Calculated properties

At the DFT (LDA) level, Cs2SiH6 in Fm-3m (remark: without LO-TO splitting) shows a highest phonon wavenumber at q = 0 (without LO–TO splitting) of 1745 cm⁻¹.
At the MS-B86bl level, Pt in R-3m shows an electronic density of states near the Fermi level (within about 0.2 eV) of 1.742 states/eV per atom and an average Fermi velocity of 3.708 10⁵ m/s.
At the DFT (LDA) level, Al2GaPdIr2Zr3 in Amm2 (same cell size and shape as Ti3Ir2PdGaAl2) shows a calculated VBM–CBM gap of 0.00 eV.
At the mBEEF level, ZnPb4SeTe4 in R3m (remark: doubtful: it includes the strain energy of another functional's geometry) shows a formation energy from the elements of -0.34 eV/atom.